Simulation summary

[DFT (LDA)] ordered AlAs0.75Sb0.25 in P-4m2, tetragonal: hole effective mass mh* harmonically averaged over directions = 0.206 m0